Computed values

With r2SCAN+rVV10, we obtain for Sr5Nb4O15 (P-3m1) an E_f of -3.26 eV/atom.

With r²SCAN, we obtain for BaAl4S7 (Pmn21) an incompressibility of 35 GPa.

Calculations on hexagonal VSi2 with revTPSS yield a total magnetic moment per atom of 0.00 μB/atom.

With r²SCAN, we obtain for H-phase Ti2AlC a surface energy of the easiest face's energetically favored termination at the upper limit of the C chemical potential of 1.63 J/m2 and an electron work function for the energetically most favorable surface orientation and termination in the carbon-rich limit of 4.24 eV.

With spin-polarised G0W0@r2SCAN, we obtain for SrNi4O8 (R-3m) (start: r²SCAN) a r²SCAN-based G₀W₀ offset of the lowest unoccupied d level above the conduction band edge of 0.00 eV.

Calculations on Rb2Ge2O5 (C2/c) with HSE yield a calculated lowest direct bandgap of 4.74 eV, a theoretical density of 3.74 g cm⁻³ and a formation energy with respect to competing phases of 14 meV per atom.

Calculations on Ba2HoTaO6 (Fm-3m) with an optimally tuned hybrid (remark: 4f levels left out) yield a calculated energy band gap of 5.66 eV.

With RPA, on RPBE's structures, we obtain for the SmPtGa3(112) surface (I-4m2) an adsorption energy of CO in the random phase approximation of -0.44 eV.

Calculations on the Ba3In2O6(001) surface (I4/mmm) with r²SCAN yield an adsorption energy of CO at a cation site of -0.25 eV.

With r2SCAN+U, we obtain for BaMg2V2O8 (I41/acd) (elements: metals) an energy cost of the most favourable interchange of two atoms of different species of 4.57 eV.

With r²SCAN, we obtain for the neutral Va_Se defect in spinel Dy2MgSe4 (Se-rich conditions) a ΔEf of 4.80 eV.

With r²SCAN, we obtain for BiCuS (Pnma) a theoretical density of 7.06 g cm⁻³, a formation energy with respect to competing phases of 75 meV per atom, an E_coh of 3.21 eV/atom and a D(EF) of 0.03 per eV per atom.

With r²SCAN, we obtain for Ga2AlN3 (Imm2) a theoretical density of 5.21 g cm⁻³, a formation energy with respect to competing phases of 12 meV per atom and an E_coh of 4.89 eV/atom.

Calculations on the (112) surface of Ba3AlO5 (I4/mcm) with r2SCAN+rVV10 yield a surface energy of 0.90 J/m2.

Calculations on K3GdBr3Cl3 (R3) with r2SCAN+rVV10 yield a calculated energy band gap of 3.94 eV.

Calculations on MgMo2O4 (Fd-3m) with r2SCAN+U+rVV10 yield a calculated energy band gap of 3.15 eV.